Simulation summary

PBEsol run on ordered W₀.₅Mo₀.₅Se₁.₅S₀.₅, isolated sheet (remark: doubtful) finished: valence band maximum below the vacuum level = 5.52 eV
PBE run on OPb, isolated sheet, on the lattice of SnO finished: valence band maximum below the vacuum level = 4.93 eV
SCAN run on Cl₂Pb, isolated sheet finished: valence band maximum below the vacuum level = 7.65 eV
PBEsol run on ordered MoS₁.₅Te₀.₂₅Se₀.₂₅, isolated sheet, -1.5% biaxial strain in its plane (remark: doubtful) finished: valence band maximum below the vacuum level = 5.97 eV